Crystal & Symmetry & Case & Functional & Remark & Result & experiment \\
\hline
Cr$_2$ScCuSe$_6$ & R3, rhombohedral & - & HSE06 hybrid DFT & - & largest spin moment on one atom 3.089 μB & - \\
VScBaO$_4$ & Cmcm, orthorhombic & - & PBE+U & - & largest spin moment on one atom 1.790 μB & - \\
Ni$_{12}$La$_2$As$_7$ & P$\bar{6}$, hexagonal & - & DFT (PBE) & - & largest spin moment on one atom 0.000 μB & - \\
WVO$_5$ & I4mm, tetragonal & at 6 GPa & DFT (PBE) & doubtful & largest spin moment on one atom 0.128 μB & - \\
TiNiO$_3$ & R3c, rhombohedral & - & DFT (PBE) & - & largest spin moment on one atom 1.429 μB & TiNiO3 (trigonal, R-3): ordered moment = 2.2 μB (for Ni, 4.2 K) \\
CrCuBa$_2$F$_8$ & Fmmm, orthorhombic & +0.75% biaxial strain in the (100) plane & DFT (PBE) & - & largest spin moment on one atom 3.451 μB; energy relative to the unstrained cell 0.336 meV/atom; mean in-plane stress, positive in tension 0.671 GPa & - \\
defect chalcopyrite Ga$_2$MnS$_4$ & - & spins ferromagnetic & HSE06 hybrid DFT & - & largest spin moment on one atom 4.401 μB & - \\
MnTiSr$_2$O$_6$ & Fm$\bar{3}$m, cubic & - & HSE06 hybrid DFT & not the ground state & largest spin moment on one atom 2.839 μB & - \\
cubic perovskite MnRbF$_3$ & - & - & HSE06 hybrid DFT & - & largest spin moment on one atom 4.608 μB & - \\
calcite-type CrBO$_3$ & - & - & PBE+U & - & largest spin moment on one atom 2.970 μB & - \\
Zn$_{12}$MoW & R$\bar{3}$m, rhombohedral & - & PW91 & - & largest spin moment on one atom 0.191 μB & - \\
Cs2RbCoF5 & P4/mbm & - & r2SCAN meta-GGA & - & largest spin moment on one atom 2.710 μB & - \\
FeAgLiO$_2$ & C2/c, monoclinic & - & r2SCAN meta-GGA & - & largest spin moment on one atom 3.620 μB & - \\
CrNb$_2$Mg$_2$O$_8$ & C2/c, monoclinic & - & r2SCAN meta-GGA & - & largest spin moment on one atom 3.610 μB & - \\
Al$_3$FeLi$_4$O$_8$ & R$\bar{3}$m, rhombohedral & - & r2SCAN meta-GGA & - & largest spin moment on one atom 4.120 μB & - \\
CoBaF$_4$ & Cmc2$_1$, orthorhombic & +0.5% biaxial strain in the (001) plane & r2SCAN meta-GGA & - & largest spin moment on one atom 2.767 μB; energy relative to the unstrained cell 0.088 meV/atom; mean in-plane stress, positive in tension 0.462 GPa & unstrained CoBaF4 (Cmc21): ordered moment = 3.4 μB (for Co, 4.7 K) \\
Ga$_{17}$Ag$_5$Y$_4$Eu$_2$ & C2/m, monoclinic & - & PBE+U & - & largest spin moment on one atom 6.710 μB & - \\
Bi$_2$AlFeO$_6$ & R3, #146 & - & r2SCAN meta-GGA & - & largest spin moment on one atom 4.096 μB & - \\
LaFeAl2O6 & I-42m & - & HSE06 hybrid DFT & not the ground state & largest spin moment on one atom 4.021 μB & - \\
alpha-FeBiO$_3$ & - & +3% uniaxial strain along [0001], other dimensions held & LDA+U & not the ground state & largest spin moment on one atom 4.115 μB & unstrained FeBiO3 (R3c): ordered moment = 3.75 μB (for Fe) \\
SnNiLa$_2$O$_6$ & Fm$\bar{3}$m, cubic & at 10 GPa & PBEsol+U & - & largest spin moment on one atom 1.650 μB & - \\
MgMnOSe & Pm & +2% biaxial strain in the (010) plane & DFT (PBE) & - & largest spin moment on one atom 3.911 μB; energy relative to the unstrained cell 5.123 meV/atom; mean in-plane stress, positive in tension 2.728 GPa & - \\
Zn$_5$Mn$_3$O$_8$ & Cm, monoclinic & - & r2SCAN meta-GGA & - & largest spin moment on one atom 4.430 μB & - \\
Mn$_5$MgO$_7$F & R3m, rhombohedral & - & r2SCAN meta-GGA & - & largest spin moment on one atom 4.520 μB & - \\
FeOCl & - & 2D sheet & r2SCAN meta-GGA & not the ground state & largest spin moment on one atom 3.890 μB & - \\
VHfO$_4$ & P$\bar{4}$m2, tetragonal & on the lattice of HfSnO4 & vdW-DF-cx & - & largest spin moment on one atom 1.042 μB & - \\
Zn$_2$MnCs$_3$F$_9$ & P6$_3$/mmc, hexagonal & - & r2SCAN meta-GGA & - & largest spin moment on one atom 4.630 μB & - \\
Ta$_3$Co$_2$RbO$_{10}$ & P4/mmm, tetragonal & - & PBE+U & - & largest spin moment on one atom 2.740 μB & - \\
Co$_3$CdO$_4$ & Pm, monoclinic & - & HSE06 hybrid DFT & not the ground state & largest spin moment on one atom 2.479 μB & - \\
ilmenite-type MnNiO$_3$ & - & - & DFT-LDA & - & largest spin moment on one atom 2.262 μB & ordered moment = 2.2 μB (for Mn, neutron diffraction) \\
Mn$_2$K$_3$F$_9$ & P1, triclinic & - & r2SCAN meta-GGA & - & largest spin moment on one atom 3.710 μB & - \\
Mn$_2$RbO$_3$ & R$\bar{3}$m, rhombohedral & - & PBE+U & - & largest spin moment on one atom 4.600 μB & - \\